| Crystal | Symmetry | Case | Theory | Remark | Result |
|---|---|---|---|---|---|
| Bi1 Cl4 Li1 | - | two-dimensional (2D) nanosheet | RPBE+D3 | - | direction-averaged hole mass mh (harmonic mean) 1.190 m0 |
| La2 Lu1 O6 Y1 | Pm | -2.4% uniaxial deformation along [010] | DFT-PBE | doubtful | direction-averaged hole mass mh (harmonic mean) 2.381 m0 |
| zinc-blende Si0.5Ge0.5 | - | - | optB88-vdW | - | direction-averaged hole mass mh (harmonic mean) 0.137 m0 |
| Al5 In1 Sb6 | P31m | -2.4% isotropic strain within the (10-10) plane | AM05 | - | direction-averaged hole mass mh (harmonic mean) 0.210 m0; energy difference ΔE with respect to the unstrained lattice 11.36 meV per atom; average of the two in-plane principal stresses (tension taken as positive) -2.511 GPa |